First-principles data

RPBE on rescaled rev-vdW-DF2 geometries gives atomic hydrogen occupying a subsurface interstice of nickel/silicon-terminated NiSi(010) (b < a < c, H adlayer at 10.4 nm⁻² (6/cell), most weakly held adatom, most stable site in the 2.15–4.3 Å depth range, coadsorbed atoms left on the surface) (remark: the same calculation in rev-vdW-DF2 missed its lab check on pure metals) an energy relative to H on the surface of 0.94 eV.